CH₃C(CH₃)NCHCH(a) → CH₃CCH₃(a) + CHCHN(a) at the Si-terminated NiSi₂(111) surface / rev-vdW-DF2 (remark: this method missed its lab check) / activation barrier from the adsorbed reactant: 0.67 eV
elementary step CH₃O* + * → HCHO* + H* on Co(0001) / rev-vdW-DF2 (remark: this method missed its lab check) / activation barrier from the adsorbed reactant: 0.90 eV
TaNCl₃* decomposition to TaCl₃* + N* on the N termination of ε-TaN(101̄1) / rev-vdW-DF2 (remark: this method missed its lab check; the saddle is mainly another motion than the bond's breaking) / activation barrier from the adsorbed reactant: 1.73 eV
formation of adsorbed 1,3-cyclohexadiene and O* from cyclo[CH(O)CHCH₂CH₂CHCH]* on Ir(111), chd: 1,3-cyclohexadiene / r²SCAN+rVV10//rev-vdW-DF2 (remark: the same calculation in rev-vdW-DF2 missed its lab check) / activation barrier from the adsorbed reactant: 1.12 eV
the reaction AlH(Me-amd)* → AlH* + Me-amd* on Al/Co-terminated CoAl(110), Me-amd: N,N'-dimethylacetamidinate / optB88-vdW//rev-vdW-DF2 (remark: the same calculation in rev-vdW-DF2 missed its lab check) / activation barrier from the adsorbed reactant: 1.20 eV
the reaction Rh(cyclo[CCHCHCHCH])* → Rh* + cyclo[CCHCHCHCH]* on Al/Rh-terminated RhAl(110) / RPBE//rev-vdW-DF2 (remark: the saddle has no imaginary mode on a rigid slab) / activation barrier from the adsorbed reactant: 0.72 eV
elementary step Si₂H₆* + * → SiH₃SiH₂* + H* on Cu(111) / rev-vdW-DF2 (remark: this method missed its lab check; an adsorbate has partly split; it probably has a faster way to split) / activation barrier from the adsorbed reactant: 0.13 eV
RhH(PF₃)* -> Rh(PF₃)* + H* on RhSi(011) with the MnP structure, Si-terminated, in the b < a < c setting / rev-vdW-DF2 (remark: this method missed its lab check) / activation barrier from the adsorbed reactant: 0.73 eV